First-principles data

LiCoAs (P4/nmm, tetragonal) was studied in MACE-MPA-0 (machine-learned potential), where its ΔE_f equals -0.5 eV atom⁻¹.
A 2D form of SnGeBiSb3Se8 was studied in r²SCAN (remark: doubtful: it includes the strain energy of another functional's geometry), where its ΔE_f equals -0.3 eV atom⁻¹.
PtSeTe (P3m1, trigonal) was studied in PW91 (remark: doubtful: it includes the strain energy of another functional's geometry), where its ΔE_f equals -0.2 eV atom⁻¹.
Within DFT-LDA, RhCo (P-6m2, hexagonal) (remark: doubtful: it includes the strain energy of another functional's geometry) is found to have a ΔE_f of 0.2 eV atom⁻¹.
Within PBE+D3(BJ), AlGa3O6 (Cm) (remark: doubtful: it includes the strain energy of another functional's geometry) is found to have a ΔE_f of -2.2 eV atom⁻¹.
Na3Ta2SbO9 (P-3m1, trigonal) was studied in SevenNet-l3i5 (machine-learned potential), where its ΔE_f equals -2.3 eV atom⁻¹.
SnGeBi2Sb2Te8 (P2, monoclinic) was studied in PW91 (remark: doubtful: it includes the strain energy of another functional's geometry), where its ΔE_f equals -0.1 eV atom⁻¹.
Zr2Ti2NbN5 (Immm, orthorhombic) was studied in GGA-PBEsol, where its ΔE_f equals -1.8 eV atom⁻¹.